Calculated properties

When RuNi3Si8 (space group Cmmm) is calculated with MACE-MPA-0 (machine-learned potential), the incompressibility is 160 GPa.

When InGa2N3 (space group P63mc) (-1% biaxial strain in the (0001) plane) is calculated with DFT-PBE, the reciprocal of the direction-averaged inverse hole effective mass is 0.242 m0, the strain energy E_s is 2.623 meV per atom and the ⟨σ_∥⟩ (tension positive) is -3.212 GPa.